WMoS2Se2 (Cm), free-standing 2D crystal, 1 layer | r²SCAN+D3(BJ) | electron effective mass 0.42 m0
BiScSb2Se2Te4 (Pm) | PBEsol | electron effective mass 0.40 m0
Mg7ZnS6SeTe (Cm) | PBEsol | electron effective mass 0.23 m0
PbGeTi2O6 (I4mm) | vdW-DF (remark: doubtful) | electron effective mass 1.31 m0
WMoS3Se (Cm), sheet, 1 layer | PBE+D3(BJ) (remark: doubtful) | electron effective mass 0.48 m0
Sn4SiGe3O16 (Pmm2) | LDA | electron effective mass 0.18 m0
K4Mg4Sb3As (I4mm) | LDA | electron effective mass 0.14 m0
NaAgCo2O4 (P-1) | r2SCAN (remark: doubtful) | electron effective mass 0.79 m0
CsPbI2Br perovskite (P4/mmm) | r2SCAN | electron effective mass 0.18 m0
Na2AlGaSi4O12 (C2) | PBE | electron effective mass 0.45 m0
BAs (P63/mmc), sheet, 2 layers | rev-vdW-DF2 (remark: doubtful: the gap is so narrow that the bands may be inverted) | electron effective mass 0.05 m0
SnSiGeO6 (P1) | r2SCAN | electron effective mass 0.48 m0
WMo3S8 (Pm) | PBE (remark: doubtful) | electron effective mass 0.62 m0
HfSSe (C2/m), sheet, 3 layers | GLLB-SC (remark: doubtful) | electron effective mass 0.38 m0
MnZnCl4 (C2/m), free-standing 2D crystal, 2 layers | rVV10 | electron effective mass 0.90 m0
Li4H4SeSO10 (P1) | mBJ | electron effective mass 2.16 m0